Calculated properties

formula & case & functional & remark & quadrupole coupling C_Q of ⁶⁷Zn [MHz] \\
\hline
low-density amorphous InGaZnO$_{4}$ (5.24 g/cm³) & Zn atom (bonded to 4 O at 1.93 to 2.07 Å), no defects, quench #3 & LAK on r²SCAN geometries & such values missed their lab check; a learned potential made the glass & 19.9 \\
amorphous In-Zn oxide (In:Zn = 1:3) & Zn atom (bonded to 4 O; 3.51 Å from the defect) at an O vacancy holding one H (charge +1; as H on metal; the missing O was bonded to 1 In and 3 Zn; nearest metals Zn at 1.9 Å, In at 2.1 Å, Zn at 2.3 Å, Zn at 2.8 Å and Zn at 3.2 Å) & LAK on r²SCAN geometries & such values missed their lab check; a learned potential made the glass & 18.2 \\